Computed values

## cubic Li3 Na5 O4 in #215
DFT-PBEsol results
remark: doubtful: the cell and its end members may not have kept one structure
formation energy referenced to the Fm-3m phases of Li$_2$O and Na$_2$O: 118.2 meV atom⁻¹